Computed values

[r2SCAN+rVV10] PbAs2Te4 (Cm): lattice constant a = 7.254 Å, lattice constant b = 4.186 Å, lattice constant c = 14.02 Å, density = 6.872 g/cm³, mean distance to the nearest neighbour = 2.907 Å, mean distance from Pb to its 3 nearest neighbours = 2.996 Å
[HSE06] ZrMo2SiC4 (P3m1), (11-20) surface, 5.1 Å film: density of states within about 0.2 eV of the Fermi level = 0.195 states/eV per atom
[HSE06] Ag6BiPSe8 (F-43m): density of states within about 0.4 eV of the Fermi level = 0.350 states/eV per atom
[HSE06] WGeAs (C2/m), neutral Ge vacancy defect (VGe), 36-atom host supercell (remark: doubtful: the moment doesn't fit the electron count, so bands are partly filled on this k-mesh): calculated gap between filled and empty levels = 0.000 eV, net spin moment of the cell = 0.753 μB, largest spin moment on one atom = 0.533 μB
[r2SCAN+rVV10] Sc6SnSe5 (C2/m), In substituting for Sc (InSc) (site 1 of 2), 1 in every 24 substituted: density of states within about 0.4 eV of the Fermi level = 0.499 states/eV per atom
[HSE06] L12 VIr3, Na substituting for vanadium (Na_{V}), 1 in every 8 substituted: substitution energy = 3.74 eV
[PBEsol] LaAuS2 (010) surface (C2/m), 9.2 Å thin film: calculated smallest direct gap = 1.608 eV
[PBEsol] K3WS4 (001) surface (I-43m), 19.0 Å thin film: surface energy = 0.23 J/m2
[PBEsol] Ba2ZrSnO6 (I4/mmm), F substituting for O, 1 in 18 (remark: doubtful): net spin moment of the cell = 0.111 μB, largest spin moment on one atom = 0.022 μB
[PET-OMat-S (machine-learned potential)] Li2HgBr4 (P-42m), Ga substituting for Hg (GaHg), 1 in every 4 substituted: substitution energy = -0.32 eV
[HISS] Ba2SrS3, (100) film, about 11 Å thick ({110} on the underlying cubic axes), with Ra for the outermost Ba: calculated smallest direct gap = 2.965 eV
[PBEsol] BaSrPtZn (R3m), K substituting for Sr (KSr), 1 in every 7 substituted: substitution energy = 0.87 eV
[HSE06] Ca2Mg3ZnIn (P-1): volume = 26.3 Å³/atom
[PBEsol] ThCr2Si2-type ErFe2Ge2 (100) surface, 5.9 Å thin film (remark: doubtful): density of states within about 0.2 eV of the Fermi level = 2.045 states/eV per atom, spin polarisation near the Fermi level = 19.76 %, largest spin moment on one atom = 2.534 μB
[AM05] VH4O2ICl (Cm) (remark: not the ground state): volume = 14.9 Å³/atom
[HSE06] Sb4SeTe5 (Imm2) (remark: doubtful: it includes the strain energy of another functional's geometry): formation energy = 0.06 eV/atom